{"formula": "amorphous mixed oxide of indium, gallium and zinc in the atomic proportions 1:3:2", "case": "Ga atom (neighbours O at 1.89, 1.90, 1.92, 2.04 and 2.08 Å; nearest metal Ga at 2.88 Å; 5.21 Å from the defect) at an O vacancy holding one H (charge 0; as H on metal; the missing O was bonded to 1 In and 2 Ga; nearest metals Ga at 1.7 Å, In at 2.2 Å, Ga at 2.8 Å, Ga at 2.8 Å and Ga at 3.3 Å)", "xc": "LAK on r2SCAN geometries", "remark": "not checked against measurements; a learned potential made the glass; the isotropic part lacks core polarization; this form is never the stable one in HSE06", "isotropic component of the ⁶⁹Ga hyperfine coupling tensor [MHz]": 44.1, "principal ⁶⁹Ga hyperfine coupling constant of smallest magnitude [MHz]": 35.3, "intermediate-magnitude principal component of the gallium-69 hyperfine interaction [MHz]": 37.0, "largest-magnitude ⁶⁹Ga A-tensor principal component [MHz]": 59.9}
{"formula": "amorphous InGaO_x (In/Ga = 2/1)", "case": "Ga atom (neighbours O at 1.85, 1.86 and 1.88 Å; H at 1.59 Å; nearest metal Ga at 3.04 Å; 1.59 Å from the defect) at an O vacancy with one H 2.7 Å away (charge 0; as H on metal; the missing O was bonded to 2 In and 2 Ga; the metals nearest to the vacant site are In at 1.9 Å, Ga at 2.1 Å, In at 2.2 Å, Ga at 2.5 Å and Ga at 3.6 Å)", "xc": "DFT (r2SCAN)", "remark": "not checked against measurements; a learned potential made the glass; this method's Ga and In couplings were 30 to 70% too small in two measured radicals; the isotropic part lacks core polarization; this form is never the stable one in HSE06", "isotropic component of the ⁶⁹Ga hyperfine coupling tensor [MHz]": 57.8, "principal ⁶⁹Ga hyperfine coupling constant of smallest magnitude [MHz]": 48.4, "intermediate-magnitude principal component of the gallium-69 hyperfine interaction [MHz]": 48.8, "largest-magnitude ⁶⁹Ga A-tensor principal component [MHz]": 76.1}
{"formula": "amorphous GaZnO_x (Ga/Zn = 5/1)", "case": "Ga atom (neighbours O at 1.87, 1.89, 1.99, 2.04 and 2.09 Å; nearest metal Ga at 2.80 Å; 2.22 Å from the defect) at an O vacancy holding two H (charge +1; as two H on metals; the missing O was bonded to 2 Ga and 1 Zn; nearest metals Ga at 1.8 Å, Ga at 2.2 Å, Zn at 2.3 Å, Ga at 2.9 Å and Ga at 3.2 Å)", "xc": "HSE06 on r2SCAN geometries", "remark": "a learned potential made the glass; the structure isn't a minimum in HSE06; this method's Ga and In couplings were 30 to 70% too small in two measured radicals; the isotropic part lacks core polarization; this form is never the stable one in HSE06", "isotropic component of the ⁶⁹Ga hyperfine coupling tensor [MHz]": -11.2, "principal ⁶⁹Ga hyperfine coupling constant of smallest magnitude [MHz]": -8.4, "intermediate-magnitude principal component of the gallium-69 hyperfine interaction [MHz]": -12.1, "largest-magnitude ⁶⁹Ga A-tensor principal component [MHz]": -13.0}
{"formula": "amorphous GaZnO_x (Ga/Zn = 1/1)", "case": "Ga atom (neighbours O at 1.85, 1.89 and 1.93 Å; H at 2.03 Å; nearest metal Zn at 2.95 Å; 1.92 Å from the defect) with the most spin in its sphere at an O vacancy holding one H (charge 0; as H on metal; the missing O was bonded to 3 Ga; nearest metals Ga at 1.9 Å, Ga at 2.0 Å, Ga at 2.4 Å, Zn at 2.9 Å and Zn at 3.4 Å)", "xc": "LAK on r2SCAN geometries", "remark": "not checked against measurements; a learned potential made the glass; it may ionize in a larger cell; the isotropic part lacks core polarization; this form is never the stable one in HSE06", "isotropic component of the ⁶⁹Ga hyperfine coupling tensor [MHz]": 3512, "principal ⁶⁹Ga hyperfine coupling constant of smallest magnitude [MHz]": 3451, "intermediate-magnitude principal component of the gallium-69 hyperfine interaction [MHz]": 3453, "largest-magnitude ⁶⁹Ga A-tensor principal component [MHz]": 3632}
{"formula": "amorphous InGaO_x (In/Ga = 1/5)", "case": "Ga atom (neighbours O at 1.81, 1.81, 1.82 and 1.96 Å; nearest metal Ga at 3.10 Å; 3.5 Å from the defect) at an O vacancy with one H 3.0 Å away (charge 0; as H on metal; the missing O was bonded to 3 Ga; the metals nearest to the vacant site are Ga at 1.6 Å, Ga at 1.8 Å, Ga at 2.2 Å, Ga at 3.5 Å and Ga at 3.5 Å)", "xc": "HSE06 on r2SCAN geometries", "remark": "not checked against measurements; a learned potential made the glass; this method's Ga and In couplings were 30 to 70% too small in two measured radicals; the isotropic part lacks core polarization; this form is never the stable one in HSE06", "isotropic component of the ⁶⁹Ga hyperfine coupling tensor [MHz]": 47.7, "principal ⁶⁹Ga hyperfine coupling constant of smallest magnitude [MHz]": 43.8, "intermediate-magnitude principal component of the gallium-69 hyperfine interaction [MHz]": 44.1, "largest-magnitude ⁶⁹Ga A-tensor principal component [MHz]": 55.2}
{"formula": "amorphous InGaO_x (In/Ga = 1/1)", "case": "Ga atom (neighbours O at 1.84, 1.86 and 1.92 Å; H at 1.57 Å; nearest metal Ga at 3.25 Å; 1.57 Å from the defect) at an O vacancy holding one H (charge 0; as H on metal; the missing O was bonded to 3 In and 1 Ga; nearest metals Ga at 2.1 Å, In at 2.5 Å, In at 2.7 Å, In at 3.2 Å and In at 3.2 Å)", "xc": "HSE06 on r2SCAN geometries", "remark": "not checked against measurements; a learned potential made the glass; this method's Ga and In couplings were 30 to 70% too small in two measured radicals; the isotropic part lacks core polarization; this form is never the stable one in HSE06", "isotropic component of the ⁶⁹Ga hyperfine coupling tensor [MHz]": 99.0, "principal ⁶⁹Ga hyperfine coupling constant of smallest magnitude [MHz]": 94.0, "intermediate-magnitude principal component of the gallium-69 hyperfine interaction [MHz]": 94.0, "largest-magnitude ⁶⁹Ga A-tensor principal component [MHz]": 111}
{"formula": "Ga2O3 (amorphous)", "case": "Ga atom (neighbours O at 1.77, 1.87, 1.88 and 1.89 Å; nearest metal Ga at 2.79 Å; 7.16 Å from the defect) at an O vacancy holding one H (charge 0; as H on metal; the missing O was bonded to 3 Ga; nearest metals Ga at 2.0 Å, Ga at 2.1 Å, Ga at 2.1 Å, Ga at 3.0 Å and Ga at 3.2 Å)", "xc": "HSE06 on r2SCAN geometries", "remark": "not checked against measurements; a learned potential made the glass; this method's Ga and In couplings were 30 to 70% too small in two measured radicals; the isotropic part lacks core polarization; this form is never the stable one in HSE06", "isotropic component of the ⁶⁹Ga hyperfine coupling tensor [MHz]": 36.5, "principal ⁶⁹Ga hyperfine coupling constant of smallest magnitude [MHz]": 34.8, "intermediate-magnitude principal component of the gallium-69 hyperfine interaction [MHz]": 35.1, "largest-magnitude ⁶⁹Ga A-tensor principal component [MHz]": 39.5}
{"formula": "amorphous In-Ga-Zn oxide (In:Ga:Zn = 3:2:1)", "case": "Ga atom (neighbours O at 1.82, 1.86, 1.88 and 1.93 Å; nearest metal In at 3.10 Å; 3.34 Å from the defect) at an O vacancy holding one H (charge 0; as H on metal; the missing O was bonded to 4 In; nearest metals In at 2.1 Å, In at 2.1 Å, In at 2.1 Å, In at 2.6 Å and In at 2.9 Å)", "xc": "DFT (r2SCAN)", "remark": "not checked against measurements; a learned potential made the glass; it may ionize in a larger cell; this method's Ga and In couplings were 30 to 70% too small in two measured radicals; the isotropic part lacks core polarization; this form is never the stable one in HSE06", "isotropic component of the ⁶⁹Ga hyperfine coupling tensor [MHz]": 36.1, "principal ⁶⁹Ga hyperfine coupling constant of smallest magnitude [MHz]": 34.1, "intermediate-magnitude principal component of the gallium-69 hyperfine interaction [MHz]": 35.5, "largest-magnitude ⁶⁹Ga A-tensor principal component [MHz]": 38.8}